Relaxed structures from a DFT study of a Si dangling bond (backed by three O) near the interface of nitrided SiO2 on Si0.75Ge0.25(110) strained to Si

They can include metastable forms and reference structures, such as a clean host or a free molecule. Learned potentials proposed many of the starting structures, and made any amorphous part.

A reaction's end (Ge24H5N8O69Si131, net moment 1 μB), relaxed in r2SCAN:
237
Lattice="10.8886 0 0 0 11.5491 0 -0.7137 -0.4219 31.6983" pbc="T T T"
Si 1.352 7.773 0.513
Si 2.523 5.642 0.674
Si 7.77 1.773 0.864
Si 7.965 5.509 0.917
Si 6.691 7.488 0.897
Si 2.817 9.541 0.877
Si 6.553 11.343 0.922
Si 7.962 9.451 1.017
Si 1.243 11.348 0.983
Si 2.345 1.884 1.072
Si 6.517 3.695 1.141
Si 1.072 3.854 1.096
Ge 10.796 7.605 2.608
Si 9.319 1.78 2.715
Si 3.781 5.721 2.737
Si 9.318 5.694 2.822
Si 3.79 1.744 2.93
Si 10.598 3.756 2.947
Ge 5.31 7.534 2.857
Si 3.962 9.499 2.889
Si 9.347 9.51 2.892
Si 5.23 11.428 2.872
Si 10.719 11.415 2.884
Ge 5.104 3.743 2.995
Si 7.951 1.807 4.679
Si 2.498 5.674 4.718
Si 1.134 7.568 4.719
Si 1.145 3.756 4.8
Si 6.625 3.751 4.831
Si 7.986 5.681 4.78
Ge 2.521 9.494 4.796
Ge 7.971 9.502 4.841
Si 1.096 11.408 4.849
Si 6.59 11.458 4.786
Ge 2.47 1.784 4.882
Si 6.604 7.552 4.85
Ge 9.283 1.788 6.687
Si 3.886 5.657 6.658
Si 9.325 5.694 6.712
Si 10.684 7.598 6.689
Ge 3.91 1.813 6.831
Si 5.285 3.763 6.756
Ge 10.701 3.759 6.765
Si 5.235 7.581 6.754
Si 3.899 9.508 6.762
Si 9.316 9.495 6.807
Si 5.28 11.41 6.757
Si 10.661 11.396 6.765
Ge 2.524 5.663 8.639
Si 1.141 7.609 8.64
Si 7.945 1.799 8.681
Si 1.158 3.713 8.728
Si 6.599 3.718 8.686
Ge 7.958 5.673 8.67
Si 6.569 7.609 8.703
Si 2.541 9.489 8.686
Si 7.963 9.503 8.731
Ge 1.151 11.429 8.713
Si 6.612 11.421 8.701
Si 2.522 1.825 8.77
Si 9.306 1.796 10.616
Si -0.187 3.688 10.645
Ge 5.232 3.738 10.641
Si 3.882 5.695 10.6
Si -0.17 7.634 10.617
Si 5.235 7.597 10.639
Si 3.845 9.475 10.645
Si -0.221 -0.118 10.672
Ge 5.226 -0.128 10.674
Si 3.837 1.809 10.705
Ge 9.367 5.668 10.656
Si 9.321 9.513 10.658
Si 7.943 1.797 12.541
Ge 2.487 5.675 12.531
Si 1.168 -0.124 12.579
Si 1.145 3.694 12.577
Si 6.596 3.696 12.589
Ge 7.937 5.668 12.635
Si 1.122 7.634 12.587
Si 6.55 7.603 12.585
Si 2.528 9.517 12.594
Ge 7.965 9.513 12.641
Si 6.583 -0.093 12.658
Si 2.524 1.786 12.657
Ge 9.282 1.805 14.509
Si -0.24 3.749 14.465
Si 5.231 3.671 14.487
Ge 3.927 5.659 14.496
Si -0.22 7.6 14.536
Si 5.257 7.647 14.532
Si 3.897 9.56 14.524
Ge -0.176 -0.148 14.55
Si 5.288 -0.114 14.646
Si 3.862 1.768 14.622
Si 9.335 5.673 14.571
Si 9.312 9.496 14.627
Si 1.102 3.732 16.352
Si 6.533 3.696 16.405
Si 2.493 5.602 16.376
Ge 1.269 7.625 16.41
Si 6.661 7.668 16.423
Si 2.42 1.82 16.517
Ge 7.928 1.792 16.539
Ge 7.907 5.647 16.506
Si 2.581 9.599 16.46
Si 1.102 -0.128 16.564
Si 8.071 9.522 16.637
Si 6.583 -0.193 16.675
Si 3.916 5.65 18.186
Si 5.218 7.573 18.219
Si 5.207 3.727 18.307
Si -0.161 3.786 18.299
Si 9.428 5.711 18.321
Si -0.019 7.518 18.374
Si -0.252 -0.064 18.541
Si 3.738 1.793 18.454
Si 9.342 1.881 18.453
Si 3.799 9.392 18.463
Si 5.073 -0.096 18.561
Si 9.471 9.394 18.607
O 0.964 3.988 19.508
O 6.33 4.022 19.517
H 8.483 1.946 19.669
O 3.19 5.861 19.651
O 5.961 7.463 19.683
O 2.739 8.918 19.653
O 0.725 0.223 19.836
O 9.049 5.947 19.935
N 0.645 7.106 19.982
O 8.614 9.053 19.983
O 5.628 0.416 20.085
N 3.154 1.425 20.12
Si 1.847 8.084 20.747
Si 1.656 1.055 20.856
Si 4.615 1.302 21.049
Si 10.279 6.354 20.959
Si 1.051 3.925 21.134
Si 6.001 4.056 21.114
Si 3.441 5.696 21.246
O 4.962 2.855 21.333
Si 5.917 7.149 21.264
O 0.884 2.352 21.484
N 5.186 5.562 21.537
Si 8.54 8.477 21.505
O 1.107 9.256 21.6
O 2.516 4.428 21.659
O 7.422 7.335 21.748
N -0.22 4.894 21.805
O 7.34 3.596 21.917
N 2.816 7.176 21.908
O 9.836 7.59 21.924
O 1.99 0.132 22.129
O 5.136 8.313 22.09
O 8.292 9.779 22.406
O 4.661 0.666 22.527
O 8.228 0.928 22.531
Si 1.705 10.23 22.736
Si 7.808 2.452 22.998
Si 3.801 8.139 22.989
O 3.082 9.558 23.265
Si 8.038 11.053 23.344
Si 10.02 4.514 23.372
O 9.191 3.108 23.559
Si 5.508 0.783 23.903
O 6.47 2.137 23.933
O 9.004 5.676 23.853
O 0.661 10.395 23.923
O 6.531 11.07 23.953
O 0.497 4.478 24.261
O 4.222 7.565 24.452
O 9.053 10.904 24.582
O 6.754 6.866 24.704
O 4.413 0.703 25.105
Si 8.14 6.133 25.146
Si -0.351 10.617 25.132
Si 5.342 7.002 25.481
Si 0.943 5.202 25.628
O 0.79 6.837 25.59
O 4.87 5.524 25.914
O 9.032 7.223 25.928
O 0.068 0.388 25.975
O 2.423 4.672 26.034
H 6.875 4.567 26.117
O 7.795 4.849 26.075
O -0.272 9.289 26.064
Si -0.386 7.7 26.363
Si 4.141 -0.056 26.512
H 7.384 2.051 26.543
O 4.974 10.131 26.503
O -0.205 4.769 26.68
Si 3.846 4.706 26.835
O 5.551 7.754 26.911
O 2.615 11.076 26.921
O 4.678 3.319 27.054
Si -0.42 0.808 27.458
O 8.983 0.163 27.607
Si 5.628 9.195 27.634
O 4.731 0.829 27.719
O -0.426 2.39 27.694
O 7.153 9.687 27.848
Si -0.17 3.94 28.046
O -0.253 7.442 27.956
Si 4.856 2.308 28.318
O 3.592 5.345 28.305
Si 1.904 10.745 28.357
O 0.624 0.157 28.522
O 1.497 9.199 28.603
Si 8.214 10.664 28.566
O 1.291 4.17 28.684
O 9.64 4.549 29.085
O 4.818 9.233 29.067
O 6.202 2.291 29.211
Si 0.711 7.884 29.168
O 9.353 9.727 29.225
O 3.638 2.716 29.279
Si 2.332 5.226 29.334
O 1.785 6.727 29.464
O 2.973 11.061 29.549
O 7.447 -0.01 29.687
O 8.614 2.389 29.967
Si 7.276 1.526 30.187
Si 4.011 10.017 30.256
Si 9.148 3.835 30.445
H 2.7 0.978 30.721
N -0.092 8.033 30.7
Si 3.43 3.102 30.837
Si 9.682 9.344 30.756
N 2.653 4.652 30.92
O 8.093 4.794 31.208
O 4.988 10.898 31.192
O 3.135 9.071 31.25
N 2.614 1.735 31.394
O -0.501 3.49 31.398
H 5.077 7.109 31.408
O 8.292 8.935 31.445
O 4.877 3.337 31.493
O -0.564 10.666 31.457

A reaction's end (Ge24H5N8O69Si131, net moment 1 μB), relaxed in r2SCAN:
237
Lattice="10.8886 0 0 0 11.5491 0 -0.7137 -0.4219 31.6983" pbc="T T T"
Si 1.342 7.789 0.533
Si 2.533 5.664 0.699
Si 7.762 1.782 0.882
Si 7.954 5.532 0.902
Si 6.682 7.51 0.888
Si 2.808 9.56 0.88
Si 6.545 11.35 0.933
Si 7.966 9.465 1.003
Si 1.232 11.364 0.978
Si 2.321 1.907 1.059
Si 6.516 3.712 1.135
Si 1.059 3.889 1.057
Ge 10.792 7.619 2.614
Si 9.317 1.79 2.721
Si 3.788 5.74 2.747
Si 9.309 5.712 2.807
Si 3.772 1.763 2.915
Si 10.588 3.773 2.912
Ge 5.308 7.558 2.852
Si 3.953 9.516 2.883
Si 9.345 9.525 2.876
Si 5.215 11.447 2.868
Si 10.714 11.426 2.875
Ge 5.099 3.755 2.986
Si 7.948 1.82 4.682
Si 2.497 5.687 4.724
Si 1.126 7.572 4.731
Si 1.137 3.772 4.778
Si 6.621 3.765 4.828
Si 7.983 5.696 4.773
Si 6.601 7.565 4.847
Ge 2.515 9.5 4.796
Ge 7.969 9.514 4.83
Si 1.093 11.418 4.841
Si 6.584 11.474 4.777
Ge 2.463 1.797 4.875
Ge 9.285 1.795 6.687
Si 3.886 5.666 6.658
Si 9.32 5.706 6.705
Si 5.233 7.588 6.75
Si 10.682 7.607 6.69
Ge 3.91 1.822 6.823
Si 5.281 3.772 6.754
Ge 10.697 3.771 6.752
Si 3.896 9.512 6.763
Si 9.313 9.501 6.802
Si 5.277 11.414 6.753
Si 10.659 11.401 6.76
Ge 2.52 5.673 8.642
Si 1.135 7.622 8.644
Ge 1.149 -0.116 8.709
Si 7.943 1.799 8.682
Si 1.155 3.72 8.721
Si 6.597 3.721 8.685
Ge 7.954 5.678 8.669
Si 6.565 7.62 8.701
Si 2.542 9.494 8.684
Si 7.964 9.507 8.724
Si 6.607 11.421 8.698
Si 2.521 1.829 8.763
Si 9.305 1.793 10.617
Si -0.189 3.686 10.64
Ge 5.227 3.737 10.638
Si 3.883 5.698 10.604
Si -0.169 7.633 10.623
Si 5.235 7.598 10.642
Si 3.845 9.476 10.642
Si 9.321 9.512 10.65
Si -0.222 -0.12 10.667
Ge 5.227 -0.129 10.67
Si 3.835 1.806 10.698
Ge 9.369 5.669 10.659
Si 7.942 1.791 12.541
Ge 2.488 5.674 12.534
Si 1.167 -0.131 12.578
Si 1.147 3.689 12.573
Si 6.594 3.691 12.588
Ge 7.934 5.664 12.634
Si 1.119 7.63 12.593
Si 6.547 7.599 12.591
Si 2.53 9.508 12.598
Ge 7.963 9.509 12.641
Si 6.579 -0.096 12.66
Si 2.523 1.779 12.653
Ge 9.286 1.798 14.508
Si -0.236 3.741 14.463
Si 5.231 3.66 14.486
Ge 3.929 5.651 14.498
Si -0.224 7.595 14.535
Si 5.258 7.641 14.541
Si 3.892 9.55 14.535
Ge -0.177 -0.16 14.552
Si 3.866 1.755 14.618
Si 9.338 5.666 14.564
Si 9.304 9.489 14.633
Si 5.291 -0.13 14.651
Si 1.108 3.719 16.352
Si 6.538 3.681 16.403
Si 2.496 5.591 16.383
Ge 1.268 7.611 16.415
Si 6.66 7.655 16.441
Si 2.422 1.806 16.515
Ge 7.929 1.773 16.539
Ge 7.907 5.635 16.504
Si 2.575 9.588 16.472
Si 1.099 -0.14 16.568
Si 8.068 9.509 16.648
Si 6.579 -0.211 16.682
Si 3.919 5.638 18.191
Si 5.214 7.566 18.233
Si 5.212 3.714 18.303
Si -0.162 3.763 18.293
Si 9.426 5.688 18.321
Si 3.745 1.78 18.445
Si -0.02 7.496 18.375
Si -0.249 -0.082 18.541
Si 9.341 1.861 18.454
Si 3.792 9.382 18.466
Si 5.079 -0.113 18.556
Si 9.473 9.376 18.609
O 0.955 3.966 19.522
O 6.331 4.004 19.531
H 8.494 1.933 19.68
O 3.193 5.835 19.668
O 5.926 7.476 19.726
O 2.754 8.9 19.689
O 0.724 0.198 19.85
O 9.05 5.915 19.95
N 0.64 7.083 20.001
O 8.634 9.025 20.009
O 5.629 0.393 20.096
N 3.159 1.426 20.123
Si 1.668 1.031 20.849
Si 1.846 8.058 20.753
Si 4.619 1.282 21.046
Si 10.28 6.324 20.96
Si 1.056 3.889 21.136
Si 6.005 4.033 21.119
Si 3.442 5.665 21.254
Si 5.907 7.126 21.29
O 4.98 2.828 21.368
O 0.892 2.32 21.508
Si 8.546 8.438 21.515
N 5.187 5.534 21.565
O 1.102 9.217 21.629
O 2.51 4.404 21.682
N -0.223 4.86 21.824
O 7.417 7.305 21.777
O 7.352 3.581 21.936
N 2.811 7.143 21.927
O 9.824 7.53 21.967
O 2.029 0.099 22.115
O 5.147 8.266 22.178
O 8.302 9.726 22.449
O 4.671 0.642 22.531
O 8.234 0.893 22.531
Si 1.714 10.212 22.733
Si 7.811 2.415 22.99
Si 3.775 8.099 23.01
O 3.065 9.516 23.312
Si 10.04 4.453 23.37
Si 8.04 11.021 23.35
O 9.191 3.07 23.589
Si 5.513 0.761 23.899
O 8.982 5.584 23.93
O 0.659 10.429 23.908
O 6.492 2.108 23.953
O 6.535 11.044 23.965
O 0.502 4.457 24.282
O 4.174 7.5 24.495
O 9.05 10.892 24.601
O 6.742 6.867 24.715
O 4.421 0.703 25.106
Si 8.183 6.297 25.088
Si -0.337 10.649 25.121
Si 5.317 7.02 25.512
Si 0.96 5.209 25.627
O 0.796 6.842 25.571
O 9.065 7.292 25.938
O 0.068 0.418 25.968
O 2.461 4.718 26.028
O 4.991 5.501 26.001
O -0.219 9.321 26.061
O 7.684 5.036 26.259
H 6.698 4.927 26.356
Si -0.317 7.748 26.375
Si 4.137 -0.052 26.508
O 4.946 10.117 26.497
O -0.215 4.782 26.674
Si 3.868 4.692 26.864
O 5.586 7.77 26.922
O 2.607 11.105 26.913
O 4.698 3.307 27.061
H 8.162 4.933 27.106
Si -0.415 0.816 27.458
O 8.98 0.198 27.604
Si 5.629 9.227 27.649
O 4.75 0.819 27.715
O -0.397 2.405 27.676
O 7.154 9.723 27.829
O -0.222 7.441 27.951
Si -0.155 3.947 28.05
Si 4.864 2.291 28.336
O 3.607 5.341 28.318
Si 1.91 10.764 28.356
O 0.625 0.172 28.521
O 1.497 9.217 28.575
Si 8.22 10.688 28.568
O 1.275 4.231 28.701
O 9.532 4.531 28.976
O 4.821 9.243 29.069
O 6.234 2.302 29.187
Si 0.73 7.91 29.184
O 9.36 9.736 29.199
O 3.638 2.718 29.273
Si 2.35 5.258 29.367
O 1.826 6.766 29.447
O 2.985 11.075 29.533
O 7.45 0.004 29.687
O 8.628 2.389 29.986
Si 7.278 1.532 30.218
Si 4.009 10.03 30.267
Si 9.126 3.861 30.423
H 2.702 0.988 30.72
N -0.094 8.042 30.687
Si 9.679 9.357 30.744
Si 3.432 3.11 30.841
N 2.671 4.669 30.929
O 8.061 4.819 31.159
O 3.112 9.082 31.229
O 4.988 10.913 31.185
O -0.457 3.613 31.308
N 2.594 1.754 31.377
H 5.081 7.131 31.386
O 8.272 8.956 31.402
O -0.562 10.678 31.43
O 4.894 3.326 31.464

A reaction's end (Ge24H5N8O69Si131, net moment 1 μB), relaxed in r2SCAN:
237
Lattice="10.8886 0 0 0 11.5491 0 -0.7137 -0.4219 31.6983" pbc="T T T"
Si 1.351 7.776 0.514
Si 2.524 5.644 0.676
Si 7.768 1.774 0.865
Si 7.969 5.511 0.921
Si 6.693 7.489 0.896
Si 2.816 9.543 0.878
Si 6.55 11.345 0.922
Si 7.962 9.454 1.014
Si 1.245 11.352 0.984
Si 2.35 1.886 1.075
Si 6.519 3.699 1.142
Si 1.076 3.855 1.097
Ge 10.796 7.609 2.61
Si 9.318 1.783 2.716
Si 3.783 5.724 2.737
Si 9.32 5.698 2.827
Si 3.791 1.746 2.933
Si 10.598 3.758 2.946
Ge 5.312 7.536 2.857
Si 3.962 9.5 2.89
Si 9.346 9.514 2.891
Si 5.231 11.43 2.873
Si 10.72 11.418 2.884
Ge 5.105 3.745 2.995
Si 7.952 1.809 4.68
Si 2.499 5.678 4.719
Si 1.134 7.571 4.72
Si 1.146 3.759 4.8
Si 6.626 3.754 4.831
Si 7.987 5.684 4.783
Ge 2.521 9.497 4.798
Ge 7.973 9.505 4.841
Si 1.096 11.41 4.85
Si 6.591 11.46 4.787
Ge 2.47 1.786 4.884
Si 6.606 7.555 4.85
Ge 9.284 1.79 6.688
Si 3.887 5.66 6.658
Si 9.325 5.697 6.714
Si 10.685 7.602 6.691
Ge 3.911 1.816 6.832
Si 5.286 3.766 6.756
Ge 10.702 3.762 6.765
Si 5.236 7.584 6.754
Si 3.9 9.511 6.763
Si 9.317 9.498 6.807
Si 5.281 11.412 6.758
Si 10.662 11.399 6.765
Ge 2.525 5.666 8.64
Si 1.143 7.612 8.641
Ge 1.152 -0.117 8.714
Si 7.945 1.802 8.681
Si 1.159 3.716 8.728
Si 6.599 3.721 8.687
Ge 7.958 5.676 8.672
Si 6.569 7.612 8.703
Si 2.542 9.491 8.687
Si 7.963 9.506 8.731
Si 6.613 11.424 8.702
Si 2.523 1.828 8.771
Si 9.306 1.798 10.617
Si -0.187 3.691 10.645
Ge 5.233 3.74 10.642
Si 3.883 5.697 10.6
Si -0.169 7.636 10.618
Si 5.236 7.599 10.639
Si 3.846 9.478 10.646
Si -0.22 -0.115 10.672
Ge 5.227 -0.126 10.675
Si 3.838 1.811 10.706
Ge 9.368 5.671 10.657
Si 9.322 9.515 10.658
Si 7.944 1.798 12.542
Ge 2.488 5.677 12.532
Si 1.169 -0.122 12.579
Si 1.145 3.696 12.577
Si 6.596 3.698 12.59
Ge 7.938 5.67 12.636
Si 1.122 7.636 12.588
Si 6.551 7.605 12.586
Si 2.529 9.518 12.594
Ge 7.965 9.515 12.642
Si 6.584 -0.092 12.659
Si 2.525 1.788 12.658
Ge 9.283 1.805 14.51
Si -0.239 3.75 14.465
Si 5.232 3.672 14.488
Ge 3.927 5.659 14.496
Si -0.22 7.601 14.537
Si 5.258 7.648 14.533
Si 3.897 9.56 14.525
Ge -0.175 -0.147 14.551
Si 5.289 -0.114 14.647
Si 3.863 1.768 14.623
Si 9.336 5.674 14.572
Si 9.313 9.496 14.627
Si 1.102 3.731 16.352
Si 6.533 3.696 16.407
Si 2.494 5.601 16.377
Ge 1.27 7.624 16.411
Si 6.662 7.668 16.423
Si 2.42 1.82 16.517
Ge 7.929 1.792 16.539
Ge 7.907 5.647 16.507
Si 2.582 9.599 16.461
Si 1.102 -0.129 16.564
Si 8.071 9.522 16.637
Si 6.583 -0.193 16.676
Si 3.917 5.649 18.188
Si 5.218 7.572 18.219
Si 5.207 3.725 18.311
Si -0.16 3.784 18.299
Si 9.429 5.71 18.321
Si -0.018 7.517 18.375
Si -0.251 -0.066 18.542
Si 3.738 1.791 18.455
Si 9.343 1.879 18.454
Si 3.799 9.39 18.464
Si 5.073 -0.097 18.562
Si 9.472 9.392 18.607
O 0.965 3.987 19.507
O 6.331 4.018 19.521
H 8.484 1.944 19.67
O 3.19 5.861 19.651
O 5.962 7.461 19.682
O 2.738 8.917 19.653
O 0.726 0.221 19.835
O 9.049 5.946 19.935
N 0.644 7.105 19.983
O 8.613 9.05 19.981
O 5.628 0.415 20.086
N 3.154 1.423 20.12
Si 1.846 8.084 20.748
Si 1.656 1.053 20.856
Si 10.278 6.352 20.96
Si 4.615 1.301 21.051
Si 1.05 3.924 21.134
Si 5.999 4.054 21.118
Si 3.44 5.695 21.246
O 4.959 2.855 21.336
Si 5.916 7.147 21.263
O 0.883 2.351 21.483
N 5.185 5.561 21.538
Si 8.539 8.474 21.504
O 1.105 9.256 21.601
O 2.515 4.428 21.659
O 7.421 7.332 21.748
N -0.22 4.892 21.805
O 7.335 3.592 21.927
N 2.815 7.175 21.909
O 9.835 7.588 21.925
O 1.989 0.132 22.13
O 5.135 8.313 22.087
O 8.288 9.777 22.403
O 4.663 0.666 22.529
O 8.224 0.925 22.534
Si 1.704 10.23 22.737
Si 7.807 2.448 23.006
Si 3.801 8.14 22.988
O 3.083 9.558 23.264
Si 8.035 11.048 23.344
Si 10.019 4.511 23.373
O 9.192 3.104 23.56
Si 5.508 0.779 23.906
O 6.475 2.13 23.948
O 9.001 5.673 23.851
O 0.661 10.394 23.925
O 6.529 11.064 23.954
O 0.495 4.477 24.262
O 4.223 7.569 24.451
O 9.051 10.896 24.581
O 6.754 6.866 24.706
O 4.409 0.7 25.105
Si 8.138 6.128 25.146
Si -0.353 10.612 25.132
Si 5.341 7.004 25.482
Si 0.944 5.199 25.63
O 0.791 6.834 25.592
O 4.867 5.527 25.914
O 9.032 7.216 25.927
O 0.062 0.384 25.976
O 2.424 4.665 26.034
H 6.87 4.568 26.125
O 7.792 4.84 26.068
O -0.273 9.284 26.063
Si -0.388 7.696 26.364
Si 4.137 -0.056 26.512
O 4.975 10.134 26.506
O -0.203 4.769 26.684
Si 3.847 4.706 26.837
O 5.548 7.757 26.911
O 2.613 11.073 26.923
O 4.685 3.323 27.056
Si -0.427 0.806 27.458
O 8.971 0.172 27.606
Si 5.627 9.197 27.637
O 4.726 0.834 27.716
O -0.428 2.388 27.693
O 7.152 9.686 27.853
Si -0.171 3.937 28.048
O -0.257 7.441 27.957
Si 4.857 2.311 28.319
O 3.586 5.345 28.305
Si 1.899 10.743 28.358
O 0.617 0.153 28.521
O 1.496 9.197 28.604
Si 8.213 10.666 28.567
O 1.29 4.163 28.689
H 6.538 5.426 28.802
O 9.639 4.546 29.086
O 4.815 9.235 29.068
O 6.209 2.285 29.203
Si 0.707 7.883 29.168
O 9.357 9.732 29.223
O 3.641 2.719 29.282
Si 2.329 5.224 29.336
O 1.779 6.723 29.466
O 2.967 11.062 29.55
O 7.448 -0.013 29.694
O 8.615 2.388 29.975
Si 7.276 1.524 30.19
Si 4.008 10.019 30.257
Si 9.153 3.833 30.449
H 2.706 0.982 30.725
N -0.093 8.035 30.701
Si 3.434 3.106 30.839
Si 9.683 9.349 30.755
N 2.655 4.653 30.923
O 8.106 4.796 31.219
O 4.983 10.902 31.192
O 3.134 9.072 31.252
N 2.624 1.737 31.399
O -0.492 3.486 31.395
H 5.08 7.106 31.405
O 8.291 8.941 31.443
O 4.884 3.346 31.49
O -0.563 10.669 31.457

A reaction's end (Ge24H5N8O69Si131, net moment 1 μB), relaxed in r2SCAN:
237
Lattice="10.8886 0 0 0 11.5491 0 -0.7137 -0.4219 31.6983" pbc="T T T"
Si 1.346 7.774 0.514
Si 2.519 5.641 0.68
Si 7.764 1.768 0.87
Si 7.952 5.507 0.922
Si 6.681 7.487 0.903
Si 2.808 9.543 0.88
Si 6.545 11.341 0.927
Si 7.953 9.448 1.019
Si 1.232 11.347 0.987
Si 2.33 1.885 1.074
Si 6.508 3.69 1.147
Si 1.061 3.859 1.093
Ge 10.789 7.604 2.611
Si 9.31 1.778 2.721
Si 3.777 5.718 2.742
Si 9.309 5.694 2.825
Si 3.779 1.744 2.931
Si 10.589 3.755 2.946
Ge 5.301 7.534 2.863
Si 3.953 9.497 2.893
Si 9.339 9.508 2.895
Si 5.22 11.427 2.875
Si 10.71 11.413 2.889
Ge 5.098 3.739 3.003
Si 7.945 1.804 4.685
Si 2.493 5.672 4.721
Si 1.128 7.565 4.721
Si 6.62 3.748 4.837
Si 1.138 3.754 4.799
Si 7.979 5.679 4.784
Ge 2.514 9.492 4.801
Ge 7.965 9.5 4.845
Si 6.582 11.456 4.788
Ge 2.463 1.782 4.886
Si 6.599 7.551 4.855
Si 1.089 11.405 4.853
Ge 9.279 1.784 6.691
Si 3.882 5.654 6.662
Si 9.32 5.691 6.715
Si 10.68 7.595 6.693
Ge 3.906 1.81 6.833
Si 5.28 3.76 6.761
Ge 10.697 3.756 6.766
Si 5.231 7.578 6.759
Si 3.895 9.505 6.766
Si 9.312 9.492 6.81
Si 5.276 11.407 6.761
Si 10.656 11.393 6.769
Ge 2.521 5.66 8.643
Si 1.139 7.606 8.643
Si 7.942 1.795 8.685
Si 1.155 3.71 8.73
Si 6.596 3.714 8.691
Ge 7.955 5.669 8.674
Si 6.566 7.606 8.707
Si 2.538 9.485 8.69
Si 7.96 9.499 8.735
Ge 1.149 11.426 8.717
Si 6.609 11.417 8.704
Si 2.52 1.821 8.773
Si 9.305 1.792 10.62
Si -0.188 3.684 10.648
Ge 5.231 3.734 10.645
Si 3.881 5.69 10.603
Si -0.17 7.63 10.621
Si 5.234 7.592 10.643
Si 3.844 9.471 10.649
Si -0.222 -0.122 10.676
Ge 5.225 -0.132 10.677
Si 3.836 1.805 10.707
Ge 9.366 5.664 10.659
Si 9.32 9.509 10.661
Si 7.944 1.792 12.545
Ge 2.488 5.67 12.536
Si 1.169 -0.129 12.582
Si 1.145 3.689 12.579
Si 6.596 3.692 12.593
Ge 7.938 5.663 12.639
Si 1.123 7.63 12.591
Si 6.551 7.598 12.589
Si 2.529 9.511 12.598
Ge 7.966 9.508 12.646
Si 6.584 -0.098 12.661
Si 2.525 1.781 12.66
Ge 9.285 1.799 14.513
Si -0.237 3.744 14.468
Si 5.234 3.666 14.491
Ge 3.929 5.653 14.5
Si -0.217 7.594 14.54
Si 5.26 7.641 14.537
Si 3.899 9.554 14.528
Ge -0.174 -0.154 14.553
Si 5.291 -0.12 14.649
Si 3.865 1.762 14.624
Si 9.338 5.668 14.574
Si 9.315 9.49 14.631
Si 1.106 3.725 16.355
Si 6.538 3.691 16.408
Si 2.499 5.595 16.382
Ge 1.273 7.617 16.414
Si 6.664 7.662 16.428
Si 2.423 1.813 16.518
Ge 7.932 1.786 16.542
Ge 7.912 5.642 16.51
Si 2.585 9.592 16.466
Si 1.106 -0.135 16.566
Si 8.076 9.514 16.642
Si 6.588 -0.201 16.676
Si 3.922 5.644 18.193
Si 5.223 7.567 18.226
Si 5.214 3.721 18.31
Si -0.155 3.777 18.302
Si 9.435 5.703 18.325
Si 3.748 1.788 18.449
Si -0.011 7.51 18.38
Si -0.247 -0.073 18.543
Si 9.347 1.872 18.456
Si 3.803 9.385 18.47
Si 5.079 -0.103 18.559
Si 9.477 9.385 18.613
O 0.97 3.978 19.512
O 6.336 4.008 19.524
H 8.489 1.937 19.673
O 3.197 5.852 19.658
O 5.967 7.456 19.69
O 2.745 8.912 19.663
O 0.735 0.215 19.834
O 9.057 5.937 19.94
N 0.652 7.098 19.989
O 8.624 9.04 19.991
O 5.638 0.411 20.082
N 3.166 1.423 20.114
Si 1.671 1.046 20.849
Si 1.854 8.076 20.757
Si 4.625 1.292 21.049
Si 10.288 6.342 20.963
Si 1.059 3.913 21.137
Si 6.005 4.043 21.12
O 4.964 2.845 21.345
Si 3.448 5.686 21.253
Si 5.922 7.138 21.271
O 0.896 2.339 21.486
N 5.194 5.551 21.543
Si 8.549 8.461 21.512
O 1.113 9.245 21.613
O 2.522 4.418 21.665
N -0.213 4.881 21.809
O 7.428 7.322 21.756
O 7.344 3.571 21.922
N 2.823 7.166 21.917
O 9.842 7.572 21.935
O 2.029 0.119 22.11
O 5.143 8.302 22.098
O 8.303 9.761 22.416
O 4.685 0.649 22.524
O 8.243 0.905 22.546
Si 1.722 10.229 22.736
Si 7.824 2.43 22.999
Si 3.809 8.128 23.001
O 3.088 9.546 23.278
Si 10.028 4.502 23.375
Si 8.055 11.029 23.361
O 9.2 3.097 23.558
Si 5.518 0.756 23.907
O 8.998 5.658 23.86
O 0.673 10.443 23.91
O 6.488 2.115 23.95
O 6.545 11.049 23.964
O 0.495 4.478 24.271
O 4.235 7.557 24.462
O 9.068 10.869 24.599
O 6.755 6.85 24.727
O 4.427 0.69 25.109
Si -0.319 10.648 25.137
Si 8.186 6.198 25.164
Si 5.336 6.978 25.506
Si 0.929 5.198 25.645
O 0.802 6.834 25.599
O 9.068 7.371 25.848
H 6.976 2.825 25.851
O 4.843 5.513 25.924
O 0.065 0.435 25.966
O 2.397 4.657 26.062
O -0.162 9.335 26.083
Si -0.338 7.75 26.359
Si 4.149 -0.061 26.521
O 4.96 10.111 26.505
O 7.594 2.936 26.583
H 7.658 3.896 26.677
O -0.248 4.771 26.678
Si 3.83 4.689 26.849
O 5.555 7.74 26.93
O 2.617 11.089 26.924
O 4.624 3.287 27.054
Si -0.431 0.819 27.459
O 8.983 0.155 27.599
Si 5.623 9.188 27.643
O 4.759 0.815 27.724
O -0.401 2.392 27.731
O -0.25 7.452 27.948
O 7.146 9.688 27.851
Si -0.185 3.947 28.054
Si 4.855 2.299 28.327
O 3.591 5.338 28.319
Si 1.9 10.749 28.356
O 0.611 0.146 28.514
O 1.503 9.201 28.607
Si 8.211 10.667 28.563
O 1.267 4.208 28.69
O 9.598 4.55 29.071
O 4.812 9.232 29.075
Si 0.711 7.891 29.171
O 9.344 9.722 29.225
O 6.169 2.286 29.267
O 3.624 2.702 29.284
Si 2.33 5.237 29.345
O 1.792 6.742 29.472
O 2.968 11.066 29.549
O 7.447 -0.011 29.689
O 8.607 2.387 29.986
Si 7.269 1.521 30.197
Si 4.004 10.022 30.259
Si 9.131 3.84 30.446
H 2.681 0.977 30.722
N -0.099 8.032 30.7
Si 3.418 3.097 30.838
Si 9.672 9.342 30.756
N 2.643 4.65 30.925
O 8.077 4.8 31.21
O 4.981 10.9 31.196
O 3.126 9.078 31.255
N 2.598 1.732 31.397
O -0.502 3.522 31.388
H 5.065 7.107 31.414
O 8.283 8.929 31.448
O 4.856 3.34 31.511
O -0.576 10.663 31.461
